Calculated properties

[DFT (r2SCAN)] BaPd₆As₄ (P6̄m2, no. 187): average Bader volume per Ba atom = 22.7 Å3, average Bader volume per Pd atom = 17.1 Å3, average Bader volume per As atom = 17.4 Å3
[DFT (r2SCAN)] K2Pt3US6 (Fmmm): average Bader volume per K atom = 22.3 Å3, average Bader volume per Pt atom = 21.5 Å3, average Bader volume per U atom = 18.7 Å3, average Bader volume per S atom = 27.4 Å3
[DFT (r2SCAN)] Tm₃Pt₄ (R3̄, no. 148): average Bader volume per Tm atom = 13.8 Å3, average Bader volume per Pt atom = 23.8 Å3
[DFT (r2SCAN)] PtPb₄ (P4/nbm, no. 125): average Bader volume per Pt atom = 24.7 Å3, average Bader volume per Pb atom = 28.3 Å3
[DFT (r2SCAN)] LaFe₂Al₂B (P4/mmm, no. 123): average Bader volume per La atom = 22.0 Å3, average Bader volume per Fe atom = 17.0 Å3, average Bader volume per Al atom = 14.1 Å3, average Bader volume per B atom = 11.1 Å3
[DFT (r2SCAN)] Hf₂Pd₉Bi (P4/mmm, no. 123): average Bader volume per Hf atom = 12.4 Å3, average Bader volume per Pd atom = 16.8 Å3, average Bader volume per Bi atom = 19.3 Å3
[DFT (r2SCAN)] Nb6VPd (I4/mmm): average Bader volume per Nb atom = 17.2 Å3, average Bader volume per V atom = 13.9 Å3, average Bader volume per Pd atom = 20.4 Å3
[r²SCAN+rVV10] CsNiPu2Se4 (Cmcm): average Bader volume per Cs atom = 34.5 Å3, average Bader volume per Ni atom = 14.5 Å3, average Bader volume per Pu atom = 21.9 Å3, average Bader volume per Se atom = 32.4 Å3
[DFT (r2SCAN)] Pr₅Sn₃ (I4/mcm, no. 140): average Bader volume per Pr atom = 26.4 Å3, average Bader volume per Sn atom = 41.1 Å3
[DFT (r2SCAN)] C14 VBe2 (P63/mmc): average Bader volume per V atom = 11.7 Å3, average Bader volume per Be atom = 7.6 Å3
[DFT (r2SCAN)] Li₃Tb₂ErSe₆ (C2/m, no. 12): average Bader volume per Li atom = 4.1 Å3, average Bader volume per Tb atom = 16.6 Å3, average Bader volume per Er atom = 15.4 Å3, average Bader volume per Se atom = 36.1 Å3
[r²SCAN+rVV10] C₄H₈Li₂N₈O₁₀ (P1̄, no. 2): average Bader volume per Li atom = 3.1 Å3, average Bader volume per C atom = 6.5 Å3, average Bader volume per O atom = 15.4 Å3, average Bader volume per N atom = 11.2 Å3, average Bader volume per H atom = 2.0 Å3